Calculated properties

compound & space group & measured & functional & result \\
\hline
Pb$_2$Mg$_3$SnS$_6$ & P3m1 & - & PBEsol & single-crystal elastic constant C44 49.47 GPa; ν$_H$ 0.271; longitudinal wave velocity of the polycrystalline aggregate 4.729 km s⁻¹; transverse acoustic velocity v$_T$ in polycrystalline form 2.649 km s⁻¹; Debye temperature derived from elastic moduli 317.3 K \\
CoPt7Si2 & I4/mmm & - & MACE-MPA-0 (machine-learned potential) & single-crystal elastic constant C44 71.42 GPa; ν$_H$ 0.352; longitudinal wave velocity of the polycrystalline aggregate 4.372 km s⁻¹; transverse acoustic velocity v$_T$ in polycrystalline form 2.092 km s⁻¹; Debye temperature derived from elastic moduli 282.0 K \\
HfTiRhCu3 & P4mm & - & SevenNet-l3i5 (machine-learned potential) & single-crystal elastic constant C44 49.88 GPa; ν$_H$ 0.369 \\
CuAu-ordered CuInS$_2$ & P$\bar{4}$m2 & CuInS2 (roquesite, I-42d): Debye temperature = 273 K (extrapolated to 0 K) & PBEsol & single-crystal elastic constant C44 35.62 GPa; ν$_H$ 0.345; longitudinal wave velocity of the polycrystalline aggregate 4.801 km s⁻¹; transverse acoustic velocity v$_T$ in polycrystalline form 2.334 km s⁻¹; Debye temperature derived from elastic moduli 284.0 K \\